Simulation summary

- intermetallic ScAg₈Zn₂, thin film exposing the (110) face, about 8 Å thick (on the ordered crystal's own axes), with Au for the outermost Ag: vdW-DF3-opt2 E_vac − E_F 4.80 eV
- Sr2Ir2Si (C2/c), (100) surface, 9.6 Å film: DFT-r2SCAN average nearest-neighbor distance 2.593 angstrom, film thickness (nucleus to nucleus) 8.691 angstrom, closest atom–atom distance 2.351 angstrom
- Ge₃SeTe₂ (11-20) surface (P3m1, #156), 8.2 Å film: DFT-PBEsol surface energy γ 0.34 J/m2
- Ag2HgSiSe2Te2 (Aem2): DFT-PBEsol calculated E_gap 0.16 eV
- intermetallic Pt₃Sn₄ (R-3m, #166), neutral Pt monovacancy (next to 1 Pt and 7 Sn), 28-atom cell, Sn-rich: MS1 (remark: doubtful: it includes the strain energy of another functional's geometry) formation energy 0.69 eV
- NbPd (C2/m), (100) surface, 4.5 Å film: DFT-PBEsol calculated E_gap 0.00 eV
- RhAg8 (I4/mmm): rVV10 DOS near E_F (about ±0.2 eV) 0.400 states/eV per atom
- UPAs (P4/nmm, #129): MVS DOS near E_F (about ±0.2 eV) 0.461 states/eV per atom, spin polarisation near the Fermi level 41.12 %, largest single-site spin moment (m_max) 1.923 μ_B
- intermetallic Mo₂IrRh₅ (Amm2, #38), neutral antisite Rh on the Ir sublattice, 32-atom cell, from the pure elements: MACE-MPA-0 (machine-learned potential) formation energy 0.14 eV
- intermetallic ScHfSn (100) surface (P4/nmm, #129), 6.3 Å film: HISS (remark: doubtful: it includes the strain energy of another functional's geometry) surface energy γ 1.74 J/m2
- intermetallic Ti₅Zn₄Al (P4/mmm, #123): DFT-PBEsol atomic volume 15.0 Å^3/atom
- lanthanum gold oxide (LaAuO) (P4/nmm, #129), (101) surface, 10.6 Å film: DFT-PBEsol surface energy γ 0.67 J/m2
- intermetallic Cu₉ZnGa₂ (P4/mmm, #123), neutral antisite Cu on the Ga sublattice, 48-atom cell: r2SCAN+rVV10 DOS near E_F (about ±0.4 eV) 0.282 states/eV per atom
- intermetallic Y₃Zn₂Ga (P4/mmm, #123), neutral Zn monovacancy, 24-atom cell, from the pure elements: DFT-PBEsol formation energy 1.37 eV
- beta1-Cu₃Al (Fm-3m, #225): BEEF-vdW DOS near E_F (about ±0.4 eV) 0.270 states/eV per atom
- magnesium rhodium telluride (Mg₅Rh₆Te) (Cmmm, #65), (010) surface, 19.7 Å film: DFT-PBEsol surface energy γ 1.77 J/m2
- NpTe (Pm-3m), P substituting for Te, 1 in 16: DFT-r2SCAN DOS near E_F (about ±0.4 eV) 0.650 states/eV per atom, spin polarisation near the Fermi level 64.12 %, total spin moment m_s of the cell 76.42 μ_B, largest single-site spin moment (m_max) 4.328 μ_B
- titanium molybdenum aluminum nitride (TiMoAlN) (P6₃mc, #186), substitutional W on the Mo site, 1 in 8: optB88-vdW DOS near E_F (about ±0.4 eV) 0.596 states/eV per atom
- LaCo2SiP (I4mm), (100) surface, 5.9 Å film: DFT-PBEsol E_vac − E_F 3.88 eV
- intermetallic Sr₃Mg₂ (P4/mbm, #127), substitutional Zr on the Sr site (4-fold site), 1 in 18: DFT-PBEsol DOS near E_F (about ±0.4 eV) 1.123 states/eV per atom
- intermetallic Y₂IrNiAl (Imm2, #44): SevenNet-l3i5 (machine-learned potential) E_form -0.77 eV per atom
- FeAsTe (100) surface (P2₁/c, #14), 11.2 Å film: WC EA 4.69 eV
- intermetallic La₂NiGa₆ (Fm-3m, #225): BEEF-vdW DOS near E_F (about ±0.2 eV) 0.343 states/eV per atom
- intermetallic NaTiIrSn (F-43m, #216): DFT-PBEsol threshold energy for strong absorption (10 per micrometer) 1.514 eV, optical reflectivity at a wavelength of 589 nm 60.57 %, n at 589 nm 3.922, optical constant k at λ = 589 nm 3.945, n at 193 nm 1.704, optical constant k at λ = 193 nm 2.361
- ScHf4In5 (P4/mmm): vdW-DF-cx DOS near E_F (about ±0.4 eV) 0.697 states/eV per atom
- TiW2Mn, (110) film, about 9 Å thick, with Hf for the outermost Ti: DFT-r2SCAN net spin moment 0.40 μ_B/atom
- indium gallium phosphide (In₃Ga₅P₈) (Amm2, #38), substitutional Sn on the P site (site 1 of 5), 1 in 16: DFT-PBEsol (remark: doubtful) substitution energy 1.68 eV
- Pd3Ge (Pnma), (010) surface, 7.8 Å film: SG4 (remark: doubtful: it includes the strain energy of another functional's geometry) surface energy γ 1.84 J/m2
- RbPd2F5 (Imma), neutral Pd vacancy (4-fold site), 32-atom cell: DFT-r2SCAN average displacement of first-nearest-neighbor atoms away from the defect site 0.313 angstrom, maximum change in position of a host atom 0.776 angstrom
- Hg₈MgCdSe₈Te₂ (C2, #5): DFT-r2SCAN calculated density 7.158 g/cm³, average nearest-neighbor distance 2.678 angstrom, a 6.269 angstrom, b 31.03 angstrom, cell length c 6.269 angstrom, conventional unit cell angle β 90.10 deg
- L21 ScNi₂Ga, neutral Sc monovacancy, 32-atom cell, from the pure elements: DFT-r2SCAN formation energy 3.11 eV
- intermetallic Ti₄CuBi₂ (C2/c, #15), neutral Bi monovacancy, 28-atom cell: DFT-HSE06 DOS near E_F (about ±0.4 eV) 0.859 states/eV per atom